Computed values

Task: estimate the PBE0-D3(BJ) on r²SCAN+rVV10 geometries result for the reaction Si-H + HCl → Si-Cl + H2 of one molecule with one Si-H bond in hydrogenated amorphous silicon carbonitride (SiCN:H) with 21% H (modelled as Si46N32C26H28) (at one 1.5 Å bond picked as typical, with the attacked Si bonded to H at 1.50, C at 1.82, C at 1.84 and C at 1.88 Å, and the leaving H to 1 Si) (remark: not checked against measurements; the glass is a bond-switching model; other bonds change too; this glass's gap and easiest reactions may be those of defects).
Answer: insertion energy of the intact molecule from the gas phase to a site beside the bond in the empty glass 0.65 eV